Simulation summary

cubic KMgF₃(100)/orthorhombic FeP₂(101) by r²SCAN+rVV10 with HSE06 band edges → valence offset (film less substrate) -4.28 eV, conduction offset (film less substrate) 3.90 eV
orthorhombic LaInO₃(001)/rhombohedral KErS₂(101̄4) by r²SCAN+rVV10 with HSE06 band edges (remark: 4f levels left out) → valence offset (film less substrate) -0.855 eV, conduction offset (film less substrate) 0.295 eV
4H-SiC/a-Ba₀.₈Sc₀.₂O₁.₁ interface by dielectric-dependent PBE0 (remark: a learned potential made the glass) → calculated insulator gap 4.36 eV
In₀.₃₁₂₅Ga₀.₆₈₇₅As₀.₃₇₅Sb₀.₆₂₅–AlSb₀.₈₇₅As₀.₁₂₅ heterointerface grown on InAs(001) by HSE06 + spin-orbit coupling → electron barrier from the first layer into the second 0.824 eV, hole barrier from the first layer into the second 0.364 eV, calculated first layer's gap 0.308 eV, calculated second layer's gap 1.50 eV
Ca3Pt on amorphous Al2O3 by r2SCAN meta-GGA (remark: a learned potential made the glass) → work function of the parted electrode 2.71 eV
monoclinic AlNbO₄(001) covered by rhombohedral Bi₂Te₂S(0001) by r²SCAN+rVV10 → work of separation 0.283 J/m², shortest distance across 3.38 Å, interface dipole -0.0230 eV
cubic Pd₃Sn(111) on trigonal Ho₂O₂Se(0001) by r²SCAN+rVV10 with HSE06 band edges (remark: this method failed a lab check: a barrier's change between two metals on one substrate; 4f levels left out) → electron barrier 1.74 eV, hole barrier 1.22 eV
cubic HfN(100) on tetragonal MgF₂(100) by r²SCAN+rVV10 with HSE06 band edges (remark: this method failed a lab check: a barrier's change between two metals on one substrate) → electron barrier 1.60 eV, hole barrier 8.03 eV
cubic KCl(100)/orthorhombic BaZnOS(010) by r²SCAN+rVV10 with HSE06 band edges → valence offset (film less substrate) -2.34 eV, conduction offset (film less substrate) 0.878 eV
Fm-3m LiF(100) on I41/a SrMoO4(001) by r²SCAN+rVV10 → work of separation 0.536 J/m², shortest distance across 2.07 Å, interface dipole -0.197 eV
B1 LiF(100)/orthorhombic InGaN₂(010) [wurtzite (10-10)], fit 2 by r²SCAN+rVV10 with HSE06 band edges → valence offset (film less substrate) -4.57 eV, conduction offset (film less substrate) 5.68 eV
stack of two Nb₂SiTe₄ monolayers by r²SCAN+rVV10 (remark: this method failed a lab check: work of separation) → work of separation 0.320 J/m²
SiC(110) (F4̄3m) covered by bcc Cr(110) by r²SCAN+rVV10 (remark: this method failed a lab check: work of separation) → work of separation 4.58 J/m²
In₀.₃₇₅Ga₀.₆₂₅As₀.₈₁₂₅Sb₀.₁₈₇₅–Al₀.₇₅Ga₀.₂₅As₀.₂₅Sb₀.₇₅ heterointerface grown on InP(001) by HSE06 + spin-orbit coupling → electron barrier from the first layer into the second 0.840 eV, hole barrier from the first layer into the second -0.108 eV, calculated first layer's gap 0.505 eV, calculated second layer's gap 1.24 eV
P-doped Cu by r2SCAN meta-GGA → slope of the stacking-fault energy -7.39 mJ/m² per at.%, stacking-fault energy of the pure metal 51.1 mJ/m², volume added per dissolved atom 1.30 Å³
hexagonal MgTa₄N₃ (space group #194) by r2SCAN meta-GGA → density 12.98 g/cm³, energy above competing phases 147 meV/atom, cohesive energy 6.95 eV/atom, states at Fermi level 0.49 per eV per atom
Fm-3m RbI(100) on Fm-3m KF(100) by r²SCAN+rVV10 with HSE06 band edges → valence offset (film less substrate) 2.20 eV, conduction offset (film less substrate) -1.59 eV
cubic CaO(100) covered by orthorhombic ScSi(001), fit 2 by r²SCAN+rVV10 → shortest distance across 2.10 Å, interface dipole 2.05 eV
cubic VN(100) covered by face-centered cubic Pt(100) by r²SCAN+rVV10 → work of separation 2.73 J/m², shortest distance across 2.04 Å, contact potential 1.97 eV
cubic ThN(100) on cubic CaS(100) by r²SCAN+rVV10 with HSE06 band edges (remark: this method failed a lab check: a barrier's change between two metals on one substrate) → electron barrier 0.135 eV, hole barrier 3.26 eV
orthorhombic SrCaGe(001)/monoclinic Nb₂O₅(100) by r²SCAN+rVV10 with HSE06 band edges → valence offset (film less substrate) 3.63 eV, conduction offset (film less substrate) 0.381 eV
hexagonal AlN(0001)A covered by inverse perovskite Ti₃InN(111), fit 2 by r²SCAN+rVV10 → shortest distance across 2.00 Å, interface dipole -0.211 eV
Sr-ended SrHfO₃(010) with a Zr(0001) overlayer by r²SCAN+rVV10 with HSE06 band edges → electron barrier 1.18 eV
P63mc BeO(10-10) on Pmc21 AlGaN2(010) [wurtzite (10-10)] by r²SCAN+rVV10 → work of separation 0.966 J/m², shortest distance across 1.70 Å, interface dipole -0.0248 eV